Calculated properties

With rVV10, we obtain for Cr substituting for Mo in ZrWMo2S8 (P-6m2) (1 in 6) a ΔE_sub of 0.96 eV. Calculations on substitutional Cd on the Mg site in hexagonal Mg3Pd2Ag3 (No. 189) (1-in-9 replacement) with r2SCAN+rVV10 (remark: doubtful: it includes the strain energy of another functional's geometry) yield a ΔE_sub of 0.35 eV. With PET-MAD-S 1.6 (machine-learned potential), we obtain for substitutional Ca on the Mg site in rhombohedral BaMgPdZn (No. 160) (1-in-8 replacement) a ΔE_sub of 0.34 eV. Calculations on substitutional Li on the Sn site in D019 Ti3Sn (1-in-6 replacement) with r2SCAN+D3(BJ)+SOC yield a ΔE_sub of 2.63 eV. With r2SCAN, we obtain for Sn substituting for V in V2NAs (P63/mmc) (1 in 16) a ΔE_sub of 5.65 eV. With MACE-MPA-0 (machine-learned potential), we obtain for Yb substituting for Eu in EuMg2Sb2 (P-3m1) (1 in 6) a ΔE_sub of 0.22 eV. Calculations on substitutional Au on the Pt site (site 3 of 4) in tetragonal HfPt9Sn2 (No. 123) (1-in-36 replacement) with r2SCAN+SOC (remark: doubtful: it includes the strain energy of another functional's geometry) yield a ΔE_sub of 0.63 eV. Calculations on In substituting for Ge (site 4 of 4) in Sn5Ge7 (P2) (1 in 14) with HSE06 (remark: doubtful: it includes the strain energy of another functional's geometry) yield a ΔE_sub of 0.44 eV. With LDA, we obtain for a substitutional Bi dopant (site 2 of 4) in orthorhombic tellurium (Te) (No. 19) (1-in-32 replacement) (remark: doubtful: it includes the strain energy of another functional's geometry) a ΔE_sub of 0.09 eV. Calculations on substitutional Br on the Cl site in monoclinic Sb4O5Cl2 (No. 14) (1-in-8 replacement) with r2SCAN-L (remark: doubtful: it includes the strain energy of another functional's geometry) yield a ΔE_sub of 0.31 eV. With MACE-MPA-0 (machine-learned potential), we obtain for Co substituting for Mo in MoNi3 (P63/mmc) (1 in 6) a ΔE_sub of 0.34 eV. Calculations on substitutional Al on the Ge site in cubic SnPtGe (No. 216) (1-in-8 replacement) with PET-OMAD-S (machine-learned potential) yield a ΔE_sub of -0.79 eV. With OFR2, we obtain for substitutional Nb on the Hf site (site 1 of 2) in monoclinic Hf2ZrTaS8 (No. 10) (1-in-4 replacement) (remark: doubtful: it includes the strain energy of another functional's geometry) a ΔE_sub of 2.00 eV. With BEEF-vdW, we obtain for substitutional Ni on the Rh site in tetragonal RhCo3Al4 (No. 123) (1-in-4 replacement) (remark: doubtful) a ΔE_sub of 0.90 eV. Calculations on substitutional Nb on the Zr site in hexagonal HfZrSbAs (No. 186) (1-in-8 replacement) with PBEsol yield a ΔE_sub of 1.47 eV. With PBEsol, we obtain for W substituting for Ti (next to 4 Ru and 4 Ti) in Ti3Ru (Fm-3m) (1 in 24) (remark: doubtful: the cells may be in different spin or electronic states, so their differences needn't come from the stated change) a ΔE_sub of 0.14 eV.